orthorhombic MoTaS₃Te (space group No. 44), neutral antisite molybdenum on the tellurium sublattice, 24-atom cell, from the pure elements by optB88-vdW (remark: doubtful: it includes the strain energy of another functional's geometry) -> ΔEf 2.21 eV
CoNi5In2 (space group I4/mmm) by RPA@PBEsol (remark: doubtful: it includes the strain energy of another functional's geometry) -> E_f -0.03 eV per atom
trigonal ordered Pt₂AgSe₁.₅S₁.₅ (space group No. 156) by HSE06 -> E_f -0.44 eV per atom
monoclinic NbOBrI₂ (space group No. 12), molybdenum replacing niobium, 1 in 6 by GGA-PBEsol -> theoretical width of the largest electronic gap close to EF 0.443 eV, theoretical energy gap between occupied and unoccupied states 0.443 eV
monoclinic ZnMg₂N₂ (space group No. 12), (100) surface, 18.5 Å film by rev-vdW-DF2 (remark: doubtful: it includes the strain energy of another functional's geometry) -> specific surface energy 1.26 J m-2
trigonal ordered Sr₀.₅Ca₀.₅CuP (space group No. 164) by GGA-PBEsol (remark: doubtful: it relaxed to a cell whose proportions differ from the given one's by over 8%) -> volume 18.9 Å^3/atom
ilmenite-type TiZnO₃ by GGA-PBEsol -> volume 10.2 Å^3/atom
orthorhombic Al₂CaSe₄ (space group No. 66) by HSE06 -> theoretical width of the largest electronic gap close to EF 3.899 eV, theoretical energy gap between occupied and unoccupied states 3.899 eV